* tetragonal Cu1 Fe1 Ir6 (P4/mmm, #123), ε_[110] = -3.6%, uniaxial: DFT (PBEsol) magnetic moment per atom 0.34 μ_B/atom